orthorhombic SiSeS (I2_12_12_1)
functional: PET-OMAD-S+D3(BJ) (machine-learned potential)
remark: doubtful: it relaxed to a cell whose proportions differ from the given one's by over 8%
ΔH_mix relative to SiS2 (I-42d) and SiSe2 (I-42d): 7.227 meV atom⁻¹